α-Al2O3, Cl substituting for O adjacent to Y substituting for Al, charge +2, spin 1/2, about C1 symmetry, nucleus: Al with 6 O at 1.84 to 1.96 Å, 1.93 Å from the atom with the most spin by r2SCAN on HSE06 geometries => quadrupole coupling eQVzz/h of ²⁷Al 2.78 MHz, net spin on the atom (in its Voronoi cell) -0.003 electrons
AlN, Mg substituting for Al adjacent to H at an interstitial site, charge +1, spin 1/2, about Cs symmetry, nucleus: Al with 4 N at 1.87 to 1.91 Å, 1.91 Å from the atom with the most spin, mean of 2 alike by DD-PBE0 on HSE06 geometries => quadrupole coupling eQVzz/h of ²⁷Al 5.53 MHz, net spin on the atom (in its Voronoi cell) -0.005 electrons